At the r2SCAN level, Tc8Ti10BaGe2 [P4/nmm] shows a surface energy of the lowest termination of the easiest face of 0.19 J/m² and a work function of the lowest termination of the easiest face of 2.40 eV.
According to HSE06, BiCa4Sr12As3Te10 [Pm] has a theoretical band gap of 1.83 eV.
At the r²SCAN+rVV10 level, TiNiF8 [Pmmn] shows a theoretical band gap of 1.62 eV.
At the r²SCAN+rVV10 level, the (111) surface of IrGd3 [Pnma] shows a surface energy of 1.20 J/m².
According to r2SCAN, Zr4SbN3 [P63/mmc] has a density of 7.52 g/cm³, a cohesive energy of 6.51 eV/atom and a states at Fermi level of 0.411 per eV per atom.
At the r2SCAN level, SnHoGe [Cmcm] shows a volume of 23.3 Å³ per atom.
At the r²SCAN+rVV10 level, Rb4(O2)3 (rubidium sesquioxide) [P1] shows a density of 3.84 g/cm³, an energy above competing phases of -9 meV/atom, a cohesive energy of 3.12 eV/atom and a states at Fermi level of 0.57 per eV per atom. When Rb4(O2)3 (D7_3, I-43d) is measured, the density is 3.53 g/cm³.
According to the study of a defect (r²SCAN, along one configuration coordinate), a rubidium-for-strontium substitution (Rb_Sr) in Sr3BaTe2Se2 [R-3m] has a room-temperature width of the acceptor's emission band of 0.33 eV and a defect's Huang-Rhys factor of 24.1.
At the r2SCAN level, the (101) surface of GaIr2Ta2As [I-42d] (remark: may be polar) shows a surface energy of 2.50 J/m².
At the r2SCAN level, IrNa2N [Immm] shows a volume of 17.7 Å³ per atom.
At the the study of a defect in HSE06 (with r²SCAN+rVV10's lattice and size correction) level, a sulfur-for-chlorine substitution (S_Cl) in SnPbKRbBr2Cl4 [P-1] shows a defect's donor level by HSE06, below the conduction-band bottom of 2.12 eV, a defect's acceptor level by HSE06, above the valence-band top of 0.48 eV and a defect's deepest level by HSE06, from the nearer band edge of 0.48 eV.
According to r²SCAN+rVV10, CsAs2S3 [Pmmn] has a theoretical band gap of 1.91 eV.
According to r2SCAN, Pb3Ca2O8 [C2/m] has a bulk modulus of 101 GPa.
According to r2SCAN, the (100) surface of Na2Ti2O5 (sodium dititanate) [Ima2] has a surface energy of 0.98 J/m².
At the r2SCAN level, Ta12Au2N11 [P63/mmc] shows a volume of 11.6 Å³ per atom.
At the r2SCAN level, Ga2Fe5Mn5 [C2/m] shows a mean energy of a set of vacancies of 1.47 eV.
At the r2SCAN level, AlZr3N [Pm-3m] shows a volume of 17.7 Å³ per atom.
At the r2SCAN level, TlHfO(AsO4) [Pna21] shows a hole self-trapping energy of 1.11 eV and a depth of the self-trapped hole's level of 2.66 eV.
According to r²SCAN, against HSE06's band edges, hydrogen in an interstitial position (H_i) in Ti3SrO7 [P21/m] has a defect's donor level, below the conduction-band bottom of 0.77 eV, a defect's deepest level, from the nearer band edge of 0.77 eV and a formation energy of interstitial H⁺ at the valence-band top, from H2 gas of -2.29 eV.
At the r²SCAN+rVV10 level, NiTa2TeSe4 [Cmcm] shows a volume of 23.1 Å³ per atom.
At the RPBE level, the (10-11) surface of Mo3Nb3Te8 [R3] (slab: large) shows an adsorption energy of H by RPBE of 0.12 eV, an adsorption energy of S by RPBE of -0.66 eV and an adsorption energy of H less that of S by RPBE of 0.78 eV.
At the r2SCAN level, Ti3WC4 [P63/mmc] shows a volume of 10.1 Å³ per atom.
According to r2SCAN, Ca5Ge2Te2 [Cmce] has a formation energy of -1.29 eV per atom.
According to r2SCAN, Mn2Si [Cmcm] has a formation energy of -0.30 eV per atom.